Calculated properties

formula & space group & functional & result \\
\hline
La8 S11 & Cmcm, #63 & r2SCAN+rVV10 & NN La–S separation 2.81 Å \\
C10H8Cl2CuN2 & C2/c, #15 & r2SCAN+rVV10 & nitrogen site moment 0.06 Bohr magnetons; copper site moment 0.62 Bohr magnetons; chlorine site moment 0.08 Bohr magnetons \\